At the r2SCAN+rVV10 level, a surface Zn atom (bonded to 3 O, and to S of the adsorbate; 1.4 Å below the adsorbate-free surface's top heavy atom) beside reacted EtSH (split into C2H5S (on Zn) and H2O (with OH from the slab, with no bond to the surface)) on hydroxylated wurtzite ZnO(10-10), with 3.0 terminal OH, 3.0 bridging OH and 3.0 H2O per nm² (coverage 0.75 per nm²) (remark: other products may be lower) shows a distance from Zn to its nearest bonded O neighbour of 1.95 Å, a maximum Zn–O bond length of 2.04 Å and a Zn–S bond length to the adsorbate of 2.28 Å.